Q: What does ωB97M-V/SMD//B3LYP-D4 give for Si-O bond cleavage in Si(C₆H₅)(OH)₂-OSiH₃ by HF₂⁻ in water (cluster model of a low-k film or silane monolayer) (with 3 extra explicit water molecules and 1 M etchant, via an associative route other than the lowest route identified) (remark: this method missed its lab check)?
A: The activation free energy at 25 °C (largest rise from the reactants or any earlier minimum) is 47.8 kJ mol⁻¹.

Q: What does DFT (r2SCAN) give for Co replacing Hf in ferroelectric orthorhombic HfO₂ (remark: this charge state isn't settled)?
A: The net atomic charge of Co from Bader analysis, defect charge state -3 is 0.87 e and the net atomic charge of Co from Bader analysis, defect charge state -5 is 0.08 e.

Task: estimate the optB86b-vdW on r2SCAN geometries result for migration of the Ru interstitial in Ta₄N₅ (I4/m) (remark: not checked against measurements; a lower path may be missing).
Answer: Em (3D) 4.10 eV and transition-state solution energy of Ru, highest saddle, vs. elemental bulk Ru 7.53 eV

Task: estimate the RPBE//rev-vdW-DF2 result for the reaction Ti(CH3)Cl3* → TiCl3* + CH3* on Si-terminated C54-TiSi2(111) precovered with 8.8 Si per nm² (1.36 nm² cell) (remark: the reactant is unbound in this method, so this means little).
Answer: forward activation barrier from the adsorbed reactant 0.32 eV